DFT results

1. amorphous InZnO_x (In/Zn = 1/3), O atom (bonded to 1 In and 2 Zn; 3.25 Å from the defect) at an O vacancy holding one H (charge +1; as H on metal; the missing O was bonded to 2 In and 2 Zn; nearest metals Zn at 1.8 Å, In at 2.2 Å, In at 2.4 Å, Zn at 2.6 Å and Zn at 3.0 Å): r²SCAN (remark: such values missed their lab check; a learned potential made the glass) quadrupole coupling C_Q of ¹⁷O 3.40 MHz, field-gradient asymmetry η 0.42
2. gaseous TaMeCl⁻, triplet, anion of: chloro(methyl)tantalum: B2GP-PLYP-D3(BJ)//ωB97X-D3(BJ) (remark: the singlet is spin-contaminated, so the true gap is probably about twice this; a ground state's spin is unsure) electronic energy of the singlet relative to the triplet 0.22 eV
3. amorphous mixed oxide of indium, gallium and zinc in the atomic proportions 10:1:1, In atom (neighbours O at 2.09, 2.11, 2.19 and 2.24 Å; H at 1.85 Å; nearest metal In at 3.25 Å; 1.85 Å from the defect) at an O vacancy holding one H (charge +1; as H on metal; the missing O was bonded to 4 In; nearest metals In at 2.2 Å, In at 2.2 Å, In at 2.5 Å, In at 3.1 Å and Zn at 3.4 Å): HSE06 ΔSCF on r2SCAN geometries (remark: not checked against measurements; a learned potential made the glass; without the cell's charged background, about 0.2 eV higher per unit of positive charge) core-level In 3d binding-energy shift (relative to its element's mean in the defect-free film) 0.22 eV
4. anatase TiO2 [I41/amd], Si on Ti's site: HSE06 (remark: this charge state isn't settled) distance from the Si atom to its nearest neighbour, O (charge +4) 1.62 Å, displacement of the Si atom from the lattice site (charge +4) 0.58 Å, distance from the Si atom to its nearest neighbour, O (charge +3) 1.64 Å, displacement of the Si atom from the lattice site (charge +3) 0.57 Å, distance from the Si atom to its nearest neighbour, O (charge +2) 1.65 Å, displacement of the Si atom from the lattice site (charge +2) 0.45 Å
5. gaseous Ni(C2H4), name: (ethylene)nickel: ωB97M-V//ωB97X-D3(BJ) (remark: not checked against measurements; more diffuse functions might bind the anion more) adiabatic electron affinity 0.13 eV, anion vertical detachment energy 0.11 eV
6. (312) twin boundary in rutile SnO2: r²SCAN (remark: not checked against measurements; a lower structure may exist; may depend on the cell's size) work of separation 2.00 J/m²
7. a rearranged form of fluorinated β-Ga2O3(010), with terminal F and bridging F, after replacing 0.7 O per nm² by 2 F each, 1.37 nm² cell: HSE06//r2SCAN+rVV10 highest occupied level of the slab's upper half (relative to vacuum) -10.39 eV, lowest unoccupied level of the slab's upper half (relative to vacuum) -5.77 eV
8. intermediate in the aqueous cleavage of the Si-O bond of Si(CH3)(OH)2-OSiH3 (a cluster model of a low-k organosilicate) by NH3, 3 further explicit waters, etchant at 1 mol/L, associative path; at this point: adduct: ωB97M-V/SMD//B3LYP-D4 Si-O Wiberg bond order (bond to the leaving group) 0.56, intrinsic atomic orbital charge on the central Si 1.75 e, intrinsic atomic orbital charge on the leaving O -1.02 e, Si-N Wiberg bond order (new bond) 0.39
9. amorphous InGaZnO4 (cooled at 3 K/ps), In atom (neighbours O at 2.06, 2.11, 2.21, 2.30, 2.33 and 2.34 Å; nearest metal Ga at 3.10 Å; 2.89 Å from the defect) at interstitial H (charge 0; as H on metal; nearest metals Zn at 1.7 Å, Ga at 2.1 Å, Ga at 2.6 Å, In at 2.9 Å and In at 3.3 Å): LAK on r2SCAN geometries (remark: a learned potential made the glass; the structure isn't a minimum in HSE06; this form is never the stable one in HSE06) net s spin on the atom (in its PAW sphere) -0.002 electrons, net p spin on the atom (in its PAW sphere) -0.002 electrons, net d spin on the atom (in its PAW sphere) -0.001 electrons
10. HBr-mediated Al–N bond scission in the AlN model cluster Al(OH)2(H2O)-NHAl(OH)2(H2O) in water, alternative to the lowest reaction path found, bond from metal to entering group formed first, 3 extra explicit waters, c(etchant) = 1 mol/L, etchant fragments already together: LC-ωPBE-D3(BJ)/SMD//B3LYP-D4 (remark: this method missed its lab check; the metal has fewer neighbors than in many solids, so may react far more easily than its film; the metal may hold too few waters; ωB97M-V's barriers on metals are below measured ones; forms with a further bridge, which can be much lower, were left out) Gibbs energy barrier at 25 °C (largest rise from the reactants or any minimum reached first) 77.4 kJ/mol
11. substrate-free HfO2 film 12 cation layers thick, cut parallel to the (100) plane of the monoclinic P21/c crystal, bare surfaces: PBEsol on r2SCAN+rVV10 geometries (remark: not checked against measurements) surface energy (mean of both faces) 1.81 J/m2, energy relative to the bulk monoclinic (P21/c) phase 256.7 meV per cation, magnitude of the difference between its faces' vacuum levels 0.00 eV
12. O vacancy adjacent to the Si(001)/SiO2 interface in model 3, 0.3 Å into Si from interface 1, 2-fold Si-coordinated site: TASK (remark: one site in one model; shallow levels aren't counted) stable charge across the gap of Si 0.00 e
13. pristine NiSi(010) in the Pnma setting with b as the smallest lattice parameter, F atom (in CF; bonded to C) of reacted CF2 (split into CF (on Ni and Si) and F (on Si)), θ = 0.89 nm⁻²: r2SCAN ΔSCF on r2SCAN+rVV10 geometries (remark: not checked against measurements; the thin slab distorts; the surface is metastable, as it has a lower form; other products may be lower) core-level F 1s binding-energy shift (relative to F bonded to C in gaseous CF2, after adding the adsorbate-free surface's work function) -5.71 eV, initial-state part of the F 1s shift (relative to F bonded to C in gaseous CF2, after adding the adsorbate-free surface's work function) -1.92 eV, final-state (screening) part of the F 1s shift (relative to F bonded to C in gaseous CF2, after adding the adsorbate-free surface's work function) -3.79 eV
14. a (001) superlattice of rock-salt MgO and BeO, 7 and 1 cation planes in turn, stress-free, space group Pmc21, pseudocubic axes a ≤ b: LDA (remark: the same calculation in r2SCAN+rVV10 missed its lab check; functionals give different space groups) soft-mode frequency along a 406 cm-1, soft-mode frequency along b 402 cm-1, soft-mode frequency along c 287 cm-1, soft-mode share of the ionic permittivity along a 0.66, soft-mode share of the ionic permittivity along b 0.66, soft-mode share of the ionic permittivity along c 0.51
15. the aqueous cleavage of the Si-H bond of Si(OH)2F-H by HF2⁻, 3 further explicit waters, etchant at 1 mol/L, associative path: ωB97M-V/SMD//B3LYP-D4 (remark: this method missed its lab check) gas-phase electronic part of the Gibbs energy barrier at 25 °C -57.0 kJ/mol, continuum solvation part of the Gibbs energy barrier at 25 °C 50.4 kJ/mol, zero-point part of the Gibbs energy barrier at 25 °C 7.0 kJ/mol, thermal enthalpy part of the Gibbs energy barrier at 25 °C -2.5 kJ/mol, entropic (-TΔS) part of the Gibbs energy barrier at 25 °C 56.4 kJ/mol
16. silicon-rich hydrogenated amorphous silicon nitride (SiN:H) with 13% H (modelled as Si52N56H16), reaction Si-N + H2 → Si-H + H-N of one molecule with one Si-N bond, at one 1.79 Å bond picked for a low transition state, with the attacked Si bonded to 2 N and 2 Si, and the leaving N to 3 Si at angles of 112° and 115° to the bond: rev-vdW-DF2 on r2SCAN+rVV10 geometries (remark: barely checked against measurements; the glass is a bond-switching model; probably about 0.2 eV too low, to judge by coupled cluster on molecules; the attacked bond doesn't fully break) transition-state energy (relative to the free gas and the empty glass) 1.35 eV, activation barrier (from the molecule's lowest state beside the bond) 1.07 eV